K3Mg2Cl7 (space group I4/mmm, tetragonal) / r2SCAN / electronic permittivity 2.55